Relaxed structures from a DFT study of these cases, among others:
- the reaction 1/2 H2(g) → H(surface) on initially bare AlN(10-10), after adsorbing 2.2 H per nm²
- the reaction H(g) → H(surface) on initially bare AlN(10-10), after adsorbing 2.2 H per nm²
- the reaction 1/2 H2(g) → H(surface) on initially bare AlN(10-10), after adsorbing 4.3 H per nm²
- the reaction H(g) → H(surface) on initially bare AlN(10-10), after adsorbing 4.3 H per nm²
- the removal of one surface atom as NH3(g) on initially bare AlN(10-10), after adsorbing 4.3 H per nm²
- the reaction 1/2 H2(g) → H(surface) on initially bare AlN(10-10), after adsorbing 6.5 H per nm²
- the reaction H(g) → H(surface) on initially bare AlN(10-10), after adsorbing 6.5 H per nm²
- the removal of one surface atom as NH3(g) on initially bare AlN(10-10), after adsorbing 6.5 H per nm²

They can include metastable forms and reference structures, such as a clean host or a free molecule. Learned potentials proposed many of the starting structures, and made any amorphous part.

The surface at one coverage (Al48H2N48), relaxed in r2SCAN+rVV10 with the first 48 atoms held:
98
Lattice="10.556 0 0 -4.6852 8.7729 0 0 0 28" pbc="T T F"
N 8.3 0.931 2.001
N 0.482 2.393 2
N 3.22 3.856 2
N 5.958 5.318 2
N -1.861 6.78 2
N 0.877 8.242 2
Al 1.306 0.851 2.201
Al 4.044 2.313 2.201
Al 6.782 3.775 2.202
Al -1.037 5.237 2.201
Al 1.701 6.699 2.201
Al 4.439 8.161 2.201
Al 6.656 0.716 2.763
N 3.024 0.928 2.84
Al -1.162 2.178 2.763
N 5.762 2.39 2.84
Al 1.576 3.64 2.763
N -2.057 3.853 2.84
Al 4.313 5.102 2.763
N 0.681 5.315 2.84
Al -3.505 6.564 2.763
N 3.419 6.777 2.84
Al -0.767 8.026 2.763
N -4.399 8.239 2.84
N 6.92 0.221 4.64
N -0.898 1.683 4.64
N 1.84 3.146 4.64
N 4.577 4.608 4.64
N -3.241 6.07 4.64
N -0.503 7.532 4.64
Al -0.009 0.019 4.68
Al 2.728 1.482 4.68
Al 5.466 2.944 4.681
Al -2.352 4.406 4.681
Al 0.386 5.868 4.68
Al 3.124 7.33 4.68
Al 5.277 0.003 5.512
N 1.644 0.218 5.535
Al 8.015 1.465 5.512
N 4.381 1.68 5.535
Al 0.197 2.927 5.512
N 7.119 3.143 5.536
Al 2.934 4.389 5.512
N -0.699 4.605 5.535
Al 5.673 5.851 5.512
N 2.039 6.067 5.535
Al -2.146 7.314 5.512
N 4.777 7.529 5.535
Al 1.362 0.739 7.345
N 8.294 0.947 7.325
Al 4.104 2.2 7.344
N 0.475 2.421 7.326
Al 6.843 3.666 7.346
N 3.211 3.873 7.315
Al -0.971 5.117 7.344
N 5.939 5.339 7.327
Al 1.761 6.586 7.335
N -1.87 6.794 7.325
Al 4.502 8.04 7.344
N 0.867 8.262 7.324
Al 6.637 0.76 8.17
N 3.006 0.953 8.21
Al -1.175 2.214 8.182
N 5.751 2.419 8.21
Al 1.581 3.671 8.206
N -2.066 3.88 8.22
Al 4.285 5.115 8.207
N 0.682 5.343 8.22
Al 7.028 6.596 8.182
N 3.396 6.792 8.22
Al -0.794 8.067 8.17
N 6.14 8.262 8.22
N 6.936 0.189 10.016
N -0.886 1.661 10.025
N 1.855 3.148 10.017
N 4.567 4.597 10.017
Al 0.371 5.811 10.041
N -3.229 6.048 10.026
Al 3.178 7.311 10.041
N -0.485 7.5 10.017
Al 2.729 1.469 10.086
Al 5.476 2.936 10.087
Al -2.333 4.372 10.101
Al -4.677 8.758 10.101
Al 5.201 0.145 10.61
Al 7.949 1.586 10.657
Al 0.153 3.039 10.667
Al 5.604 5.95 10.667
Al -2.209 7.435 10.657
N 4.385 1.673 10.817
N 1.654 0.204 10.852
N 7.125 3.126 10.852
N -0.683 4.586 10.865
N 2.049 6.047 10.856
N 4.783 7.505 10.865
Al 2.956 4.349 10.988
H 1.92 6.289 11.84
H 3.103 4.073 12.55

The surface at one coverage (Al48H4N48), relaxed in r2SCAN+rVV10 with the first 48 atoms held:
100
Lattice="10.556 0 0 -4.6852 8.7729 0 0 0 28" pbc="T T F"
N 8.3 0.931 2.001
N 0.482 2.393 2
N 3.22 3.856 2
N 5.958 5.318 2
N -1.861 6.78 2
N 0.877 8.242 2
Al 1.306 0.851 2.201
Al 4.044 2.313 2.201
Al 6.782 3.775 2.202
Al -1.037 5.237 2.201
Al 1.701 6.699 2.201
Al 4.439 8.161 2.201
Al 6.656 0.716 2.763
N 3.024 0.928 2.84
Al -1.162 2.178 2.763
N 5.762 2.39 2.84
Al 1.576 3.64 2.763
N -2.057 3.853 2.84
Al 4.313 5.102 2.763
N 0.681 5.315 2.84
Al -3.505 6.564 2.763
N 3.419 6.777 2.84
Al -0.767 8.026 2.763
N -4.399 8.239 2.84
N 6.92 0.221 4.64
N -0.898 1.683 4.64
N 1.84 3.146 4.64
N 4.577 4.608 4.64
N -3.241 6.07 4.64
N -0.503 7.532 4.64
Al -0.009 0.019 4.68
Al 2.728 1.482 4.68
Al 5.466 2.944 4.681
Al -2.352 4.406 4.681
Al 0.386 5.868 4.68
Al 3.124 7.33 4.68
Al 5.277 0.003 5.512
N 1.644 0.218 5.535
Al 8.015 1.465 5.512
N 4.381 1.68 5.535
Al 0.197 2.927 5.512
N 7.119 3.143 5.536
Al 2.934 4.389 5.512
N -0.699 4.605 5.535
Al 5.673 5.851 5.512
N 2.039 6.067 5.535
Al -2.146 7.314 5.512
N 4.777 7.529 5.535
Al 1.364 0.742 7.332
N 8.294 0.955 7.327
Al 4.105 2.198 7.345
N 0.472 2.412 7.313
Al 6.843 3.66 7.345
N 3.203 3.874 7.327
Al -0.979 5.129 7.333
N 5.951 5.341 7.328
Al 1.762 6.585 7.345
N -1.871 6.798 7.313
Al 4.5 8.047 7.345
N 0.861 8.26 7.327
Al 6.638 0.748 8.182
N 3 0.947 8.218
Al -1.164 2.216 8.197
N 5.748 2.416 8.222
Al 1.545 3.662 8.197
N -2.058 3.883 8.218
Al 4.296 5.135 8.182
N 0.657 5.333 8.218
Al -3.506 6.602 8.198
N 3.405 6.802 8.221
Al -0.798 8.049 8.197
N -4.401 8.269 8.218
N 6.932 0.199 10.029
Al 2.77 1.487 10.038
N -0.878 1.679 10.007
N 1.832 3.126 10.007
Al 8.176 4.374 10.039
N 4.589 4.586 10.029
Al 0.428 5.874 10.038
N -3.221 6.065 10.008
N -0.51 7.513 10.007
Al 5.833 8.76 10.039
Al 5.484 2.909 10.105
Al 3.142 7.296 10.105
Al 5.205 0.106 10.658
Al 7.969 1.582 10.658
Al 2.863 4.492 10.658
Al 5.627 5.968 10.658
N 1.653 0.201 10.849
N -0.69 4.588 10.849
N 4.384 1.656 10.857
N 7.138 3.127 10.857
N 2.042 6.043 10.856
N 4.795 7.513 10.856
Al 0.202 2.917 10.953
Al -2.14 7.304 10.953
H 1.494 0.498 11.816
H -0.848 4.885 11.816
H 0.432 2.489 12.478
H -1.911 6.876 12.478

The surface at one coverage (Al48H6N48), relaxed in r2SCAN+rVV10 with the first 48 atoms held:
102
Lattice="10.556 0 0 -4.6852 8.7729 0 0 0 28" pbc="T T F"
N 8.3 0.931 2.001
N 0.482 2.393 2
N 3.22 3.856 2
N 5.958 5.318 2
N -1.861 6.78 2
N 0.877 8.242 2
Al 1.306 0.851 2.201
Al 4.044 2.313 2.201
Al 6.782 3.775 2.202
Al -1.037 5.237 2.201
Al 1.701 6.699 2.201
Al 4.439 8.161 2.201
Al 6.656 0.716 2.763
N 3.024 0.928 2.84
Al -1.162 2.178 2.763
N 5.762 2.39 2.84
Al 1.576 3.64 2.763
N -2.057 3.853 2.84
Al 4.313 5.102 2.763
N 0.681 5.315 2.84
Al -3.505 6.564 2.763
N 3.419 6.777 2.84
Al -0.767 8.026 2.763
N -4.399 8.239 2.84
N 6.92 0.221 4.64
N -0.898 1.683 4.64
N 1.84 3.146 4.64
N 4.577 4.608 4.64
N -3.241 6.07 4.64
N -0.503 7.532 4.64
Al -0.009 0.019 4.68
Al 2.728 1.482 4.68
Al 5.466 2.944 4.681
Al -2.352 4.406 4.681
Al 0.386 5.868 4.68
Al 3.124 7.33 4.68
Al 5.277 0.003 5.512
N 1.644 0.218 5.535
Al 8.015 1.465 5.512
N 4.381 1.68 5.535
Al 0.197 2.927 5.512
N 7.119 3.143 5.536
Al 2.934 4.389 5.512
N -0.699 4.605 5.535
Al 5.673 5.851 5.512
N 2.039 6.067 5.535
Al -2.146 7.314 5.512
N 4.777 7.529 5.535
Al 1.364 0.736 7.331
N 8.294 0.957 7.328
Al 4.099 2.204 7.342
N 0.474 2.409 7.315
Al 6.841 3.665 7.344
N 3.205 3.882 7.328
Al -0.98 5.136 7.332
N 5.954 5.341 7.32
Al 1.765 6.58 7.343
N -1.881 6.801 7.317
Al 4.5 8.051 7.334
N 0.862 8.256 7.325
Al 6.631 0.753 8.174
N 2.995 0.947 8.217
Al -1.164 2.225 8.192
N 5.743 2.415 8.212
Al 1.549 3.663 8.201
N -2.057 3.889 8.214
Al 4.319 5.131 8.207
N 0.66 5.334 8.22
Al 7.04 6.582 8.232
N 3.419 6.807 8.223
Al -0.801 8.046 8.197
N -4.412 8.259 8.225
Al -0.003 0.005 10.004
N 6.937 0.193 10.027
Al 2.772 1.491 10.038
N -0.878 1.67 10.007
N 1.829 3.129 10.015
Al 8.167 4.403 10.032
N 4.587 4.608 10.015
Al 0.427 5.873 10.044
N -3.243 6.082 10.027
Al 3.107 7.274 10.048
N -0.504 7.515 10
Al 5.465 2.93 10.093
Al 7.952 1.61 10.613
Al 5.203 0.109 10.656
Al 2.882 4.489 10.664
N 4.385 1.66 10.848
N 7.128 3.14 10.815
N 1.653 0.201 10.856
N -0.694 4.589 10.851
N 2.048 6.042 10.861
N 4.791 7.513 10.862
Al 0.196 2.922 10.956
Al 5.7 5.804 10.989
Al -2.134 7.295 10.957
H 1.513 0.516 11.819
H -0.862 4.887 11.816
H 4.648 7.751 11.845
H 0.409 2.465 12.476
H 5.783 5.497 12.546
H -1.828 6.922 12.48

The surface at one coverage (Al48H8N48), relaxed in r2SCAN+rVV10 with the first 48 atoms held:
104
Lattice="10.556 0 0 -4.6852 8.7729 0 0 0 28" pbc="T T F"
N 8.3 0.931 2.001
N 0.482 2.393 2
N 3.22 3.856 2
N 5.958 5.318 2
N -1.861 6.78 2
N 0.877 8.242 2
Al 1.306 0.851 2.201
Al 4.044 2.313 2.201
Al 6.782 3.775 2.202
Al -1.037 5.237 2.201
Al 1.701 6.699 2.201
Al 4.439 8.161 2.201
Al 6.656 0.716 2.763
N 3.024 0.928 2.84
Al -1.162 2.178 2.763
N 5.762 2.39 2.84
Al 1.576 3.64 2.763
N -2.057 3.853 2.84
Al 4.313 5.102 2.763
N 0.681 5.315 2.84
Al -3.505 6.564 2.763
N 3.419 6.777 2.84
Al -0.767 8.026 2.763
N -4.399 8.239 2.84
N 6.92 0.221 4.64
N -0.898 1.683 4.64
N 1.84 3.146 4.64
N 4.577 4.608 4.64
N -3.241 6.07 4.64
N -0.503 7.532 4.64
Al -0.009 0.019 4.68
Al 2.728 1.482 4.68
Al 5.466 2.944 4.681
Al -2.352 4.406 4.681
Al 0.386 5.868 4.68
Al 3.124 7.33 4.68
Al 5.277 0.003 5.512
N 1.644 0.218 5.535
Al 8.015 1.465 5.512
N 4.381 1.68 5.535
Al 0.197 2.927 5.512
N 7.119 3.143 5.536
Al 2.934 4.389 5.512
N -0.699 4.605 5.535
Al 5.673 5.851 5.512
N 2.039 6.067 5.535
Al -2.146 7.314 5.512
N 4.777 7.529 5.535
Al 1.365 0.745 7.333
N 8.288 0.955 7.326
Al 4.098 2.205 7.333
N 0.479 2.419 7.318
Al 6.841 3.663 7.342
N 3.2 3.873 7.318
Al -0.978 5.132 7.333
N 5.945 5.341 7.326
Al 1.756 6.591 7.333
N -1.864 6.806 7.318
Al 4.498 8.05 7.341
N 0.857 8.259 7.318
Al 6.627 0.736 8.196
N 3.01 0.953 8.227
Al -1.163 2.213 8.196
N 5.736 2.409 8.218
Al 1.562 3.666 8.226
N -2.059 3.884 8.218
Al 4.284 5.122 8.196
N 0.668 5.339 8.227
Al -3.505 6.599 8.196
N 3.394 6.796 8.218
Al -0.781 8.052 8.226
N -4.401 8.271 8.218
N 6.917 0.205 10.004
Al 2.722 1.494 10.005
N -0.883 1.677 10.004
Al 5.51 2.951 10.041
N 1.838 3.148 10.02
Al 8.173 4.374 10.041
N 4.574 4.591 10.004
Al 0.379 5.88 10.005
N -3.226 6.063 10.005
Al 3.167 7.338 10.041
N -0.504 7.534 10.02
Al 5.83 8.76 10.041
Al 7.96 1.567 10.653
Al 5.618 5.954 10.653
N 7.131 3.12 10.849
N 4.788 7.507 10.849
N 1.655 0.205 10.856
N 4.386 1.663 10.856
N -0.688 4.591 10.856
N 2.044 6.05 10.855
Al 0.206 2.912 10.955
Al 2.943 4.373 10.954
Al -2.137 7.298 10.955
Al 0.6 8.76 10.955
H 1.475 0.501 11.819
H 4.24 1.977 11.819
H -0.867 4.887 11.819
H 1.898 6.364 11.819
H 0.378 2.453 12.475
H 3.228 3.976 12.475
H -1.965 6.839 12.475
H 0.886 8.362 12.475

The surface at one coverage (Al48H12N48), relaxed in r2SCAN+rVV10 with the first 48 atoms held:
108
Lattice="10.556 0 0 -4.6852 8.7729 0 0 0 28" pbc="T T F"
N 8.3 0.931 2.001
N 0.482 2.393 2
N 3.22 3.856 2
N 5.958 5.318 2
N -1.861 6.78 2
N 0.877 8.242 2
Al 1.306 0.851 2.201
Al 4.044 2.313 2.201
Al 6.782 3.775 2.202
Al -1.037 5.237 2.201
Al 1.701 6.699 2.201
Al 4.439 8.161 2.201
Al 6.656 0.716 2.763
N 3.024 0.928 2.84
Al -1.162 2.178 2.763
N 5.762 2.39 2.84
Al 1.576 3.64 2.763
N -2.057 3.853 2.84
Al 4.313 5.102 2.763
N 0.681 5.315 2.84
Al -3.505 6.564 2.763
N 3.419 6.777 2.84
Al -0.767 8.026 2.763
N -4.399 8.239 2.84
N 6.92 0.221 4.64
N -0.898 1.683 4.64
N 1.84 3.146 4.64
N 4.577 4.608 4.64
N -3.241 6.07 4.64
N -0.503 7.532 4.64
Al -0.009 0.019 4.68
Al 2.728 1.482 4.68
Al 5.466 2.944 4.681
Al -2.352 4.406 4.681
Al 0.386 5.868 4.68
Al 3.124 7.33 4.68
Al 5.277 0.003 5.512
N 1.644 0.218 5.535
Al 8.015 1.465 5.512
N 4.381 1.68 5.535
Al 0.197 2.927 5.512
N 7.119 3.143 5.536
Al 2.934 4.389 5.512
N -0.699 4.605 5.535
Al 5.673 5.851 5.512
N 2.039 6.067 5.535
Al -2.146 7.314 5.512
N 4.777 7.529 5.535
Al 1.362 0.746 7.331
N 8.287 0.955 7.319
Al 4.099 2.209 7.331
N 0.469 2.417 7.319
Al 6.837 3.671 7.331
N 3.207 3.879 7.319
Al -0.981 5.133 7.331
N 5.945 5.341 7.319
Al 1.757 6.595 7.331
N -1.873 6.804 7.319
Al 4.494 8.057 7.331
N 0.864 8.266 7.319
Al 6.643 0.739 8.219
N 3.01 0.953 8.224
Al -1.175 2.201 8.219
N 5.748 2.416 8.224
Al 1.563 3.664 8.219
N -2.07 3.878 8.224
Al 4.301 5.126 8.219
N 0.668 5.34 8.224
Al -3.517 6.588 8.219
N 3.405 6.802 8.223
Al -0.78 8.05 8.219
N -4.413 8.264 8.223
Al -0.017 0.033 10.001
N 6.919 0.223 10.005
Al 2.721 1.495 10.001
N -0.899 1.685 10.005
Al 5.459 2.957 10.002
N 1.839 3.147 10.005
Al -2.359 4.419 10.002
N 4.576 4.609 10.005
Al 0.378 5.881 10.001
N -3.242 6.072 10.005
Al 3.116 7.344 10.001
N -0.504 7.534 10.005
N 1.652 0.203 10.856
N 4.389 1.665 10.856
Al 0.209 2.904 10.95
N 7.127 3.127 10.856
N -0.691 4.59 10.856
N 2.047 6.052 10.856
N 4.785 7.514 10.856
Al 8.027 1.442 10.95
Al 2.947 4.366 10.95
Al 5.685 5.829 10.95
Al -2.134 7.291 10.95
Al 0.604 8.753 10.95
H 1.484 0.518 11.816
H 4.221 1.98 11.816
H 6.959 3.442 11.816
H -0.859 4.904 11.816
H 1.879 6.367 11.816
H 4.617 7.829 11.816
H 8.258 1.009 12.465
H 0.44 2.471 12.464
H 3.178 3.933 12.465
H 5.916 5.395 12.465
H -1.903 6.858 12.465
H 0.836 8.32 12.465

The surface at one coverage (Al48H18N48), relaxed in r2SCAN+rVV10 with the first 48 atoms held:
114
Lattice="10.556 0 0 -4.6852 8.7729 0 0 0 28" pbc="T T F"
N 8.3 0.931 2.001
N 0.482 2.393 2
N 3.22 3.856 2
N 5.958 5.318 2
N -1.861 6.78 2
N 0.877 8.242 2
Al 1.306 0.851 2.201
Al 4.044 2.313 2.201
Al 6.782 3.775 2.202
Al -1.037 5.237 2.201
Al 1.701 6.699 2.201
Al 4.439 8.161 2.201
Al 6.656 0.716 2.763
N 3.024 0.928 2.84
Al -1.162 2.178 2.763
N 5.762 2.39 2.84
Al 1.576 3.64 2.763
N -2.057 3.853 2.84
Al 4.313 5.102 2.763
N 0.681 5.315 2.84
Al -3.505 6.564 2.763
N 3.419 6.777 2.84
Al -0.767 8.026 2.763
N -4.399 8.239 2.84
N 6.92 0.221 4.64
N -0.898 1.683 4.64
N 1.84 3.146 4.64
N 4.577 4.608 4.64
N -3.241 6.07 4.64
N -0.503 7.532 4.64
Al -0.009 0.019 4.68
Al 2.728 1.482 4.68
Al 5.466 2.944 4.681
Al -2.352 4.406 4.681
Al 0.386 5.868 4.68
Al 3.124 7.33 4.68
Al 5.277 0.003 5.512
N 1.644 0.218 5.535
Al 8.015 1.465 5.512
N 4.381 1.68 5.535
Al 0.197 2.927 5.512
N 7.119 3.143 5.536
Al 2.934 4.389 5.512
N -0.699 4.605 5.535
Al 5.673 5.851 5.512
N 2.039 6.067 5.535
Al -2.146 7.314 5.512
N 4.777 7.529 5.535
Al 1.362 0.747 7.333
N 8.285 0.952 7.321
N 0.474 2.417 7.317
Al 6.836 3.67 7.333
N 3.208 3.878 7.317
Al -0.973 5.133 7.322
N 5.942 5.338 7.318
Al 1.757 6.593 7.33
N -1.869 6.804 7.321
Al 4.49 8.051 7.321
N 0.861 8.271 7.33
Al 4.099 2.208 7.352
Al 6.628 0.771 8.204
N 2.988 0.964 8.244
Al -1.167 2.201 8.208
N 5.752 2.44 8.245
Al 1.577 3.651 8.226
N -2.057 3.876 8.202
Al 4.303 5.107 8.226
N 0.673 5.331 8.216
Al 7.035 6.581 8.208
N 3.41 6.792 8.216
Al -0.798 8.08 8.204
N 6.138 8.252 8.201
Al 10.536 0.012 9.968
N 7.02 0.253 9.975
N -0.862 1.68 9.99
N 1.863 3.161 10.027
Al -2.34 4.411 9.969
N 4.552 4.597 10.027
Al 0.385 5.859 9.985
N 7.298 6.038 9.991
Al 3.131 7.326 9.985
N -0.585 7.467 9.975
Al 2.738 1.497 10.094
Al 5.447 2.944 10.095
H 4.413 1.621 10.249
H 6.208 0.181 10.607
H -0.074 8.102 10.607
N 1.625 0.146 10.823
N 7.19 3.118 10.823
N -0.68 4.577 10.842
N 2.023 6.097 10.836
N 4.789 7.497 10.842
Al 8.096 1.47 10.952
Al 0.23 2.899 10.954
Al 2.926 4.405 10.997
Al 5.677 5.808 10.954
Al -2.195 7.249 10.951
H 1.459 0.463 11.781
H 7.018 3.432 11.781
H -0.858 4.887 11.801
H 1.852 6.417 11.791
H 4.631 7.818 11.801
H 5.105 2.869 11.95
H 2.991 1.74 11.951
N 5.195 0.157 12.508
H 8.25 0.982 12.465
H 0.391 2.458 12.474
H 5.955 5.43 12.474
H -1.875 6.85 12.465
H 3.04 4.193 12.567
H 6.122 0.132 12.929
Al 4.33 1.777 12.883
H 0.012 8.146 12.926
H 4.107 2.199 14.391
